- zinc-blende GaAs, Ga-site vacancy next to H at an interstitial site, charge -2, C3v symmetry, local vibrational mode: the 2nd highest of 2, a bend or wag of H across its bond to As, 2-fold degenerate: DFT (r2SCAN) mode kinetic energy fraction on the defect H 0.96, modal KE fraction (As neighbour, 1.51 Å from defect H) 0.02
- zinc-blende InP in F-43m, Si incorporated on the In sublattice next to an In-site vacancy, charge -1, C1 symmetry, local vibrational mode: the 6th highest of 7, in a phonon gap: DFT (r2SCAN) mode kinetic energy fraction on the defect Si 0.29, squared amplitude of the normalised mass-weighted eigenvector on a P atom 2.34 Å from the defect Si, larger of 2 such values 0.23, fractional contribution to the mode kinetic energy from a P neighbour 2.32 Å away from the Si of the defect 0.10, fractional contribution to the mode kinetic energy from a P neighbour 2.25 Å away from the Si of the defect 0.05, mode KE fraction on one P at 2.34 Å from defect Si (lower of 2 values) 0.04, kinetic energy fraction of the mode localized on an In atom near the defect 0.03
- wurtzite GaN in P6₃mc, Zn incorporated on the Ga sublattice next to F at an interstitial site, charge -1, Cs symmetry, local vibrational mode: the 6th highest of 6, mainly a stretch of Zn-F, in a phonon gap: DFT (r2SCAN) mode kinetic energy fraction on the defect F 0.59, mode kinetic energy fraction on N at 2.48 Å from the defect F atom (higher value of 2 such neighbors) 0.08, mode kinetic energy fraction on N at 2.48 Å from the defect F atom (lower value of 2 such neighbors) 0.08, fractional contribution to the mode kinetic energy from a Zn neighbour 1.97 Å away from the F of the defect 0.07, angle between the c axis and the displacement of the defect F atom 43 degrees